According to HSE06 with spin–orbit coupling, AlSb/InAs (substrate: In0.97Ga0.03As(110)) has a CBO (second layer − the first layer) of -1.29 eV, a VBO (first layer − the second layer) of 0.283 eV, a calculated energy gap of the first layer of 1.32 eV and a calculated energy gap of the second layer of 0.307 eV. Measurements on the interface of AlSb with InAs find a conduction band offset of 1.35 eV (AlSb's edge is the higher, 300 K) and a valence band offset of 0.13 eV (in size). According to HSE06 with spin–orbit coupling, In0.0625Al0.625Ga0.3125Sb/AlGaSb (Al fraction 0.4375) (substrate: GaSb(001)) has a CBO (second layer − the first layer) of -0.0970 eV, a VBO (first layer − the second layer) of -0.0590 eV, a calculated energy gap of the first layer of 1.28 eV and a calculated energy gap of the second layer of 1.12 eV. At the HSE06 with spin–orbit coupling level, SiGe (Ge fraction 0.34375)/Si (substrate: Si(110)) shows a CBO (second layer − the first layer) of -0.0842 eV, a VBO (first layer − the second layer) of 0.376 eV, a calculated energy gap of the first layer of 0.831 eV and a calculated energy gap of the second layer of 1.12 eV. According to HSE06 with spin–orbit coupling, AlGaN (Al fraction 0.3125)/AlGaN (Al fraction 0.75) (substrate: GaN(0001)) has a CBO (second layer − the first layer) of 0.557 eV, a calculated energy gap of the first layer of 3.80 eV and a calculated energy gap of the second layer of 4.54 eV. At the a dielectric-dependent hybrid with spin–orbit coupling level, KNb0.5Sb0.5O3/KTaO3 (substrate: CaZrO3(001)) (remark: this method failed a lab check: barrier for electrons) shows a CBO (second layer − the first layer) of -0.419 eV. According to HSE06 with spin–orbit coupling, In0.75Ga0.25As0.5P0.5/InGaAs (In fraction 0.75) (substrate: InP(001)) has a CBO (second layer − the first layer) of -0.241 eV, a VBO (first layer − the second layer) of -0.271 eV, a calculated energy gap of the first layer of 0.960 eV and a calculated energy gap of the second layer of 0.448 eV. According to HSE06 with spin–orbit coupling, Ge/ZnSSe (Se fraction 0.625) (substrate: GaAs(110)) (remark: this method failed a lab check: barrier for electrons) has a CBO (second layer − the first layer) of 0.00576 eV. At the HSE06 with spin–orbit coupling level, CdTe/HgCdTe (Hg fraction 0.25) (substrate: Hg0.125Cd0.875Te(110)) shows a CBO (second layer − the first layer) of -0.329 eV, a VBO (first layer − the second layer) of -0.131 eV, a calculated energy gap of the first layer of 1.27 eV and a calculated energy gap of the second layer of 0.806 eV.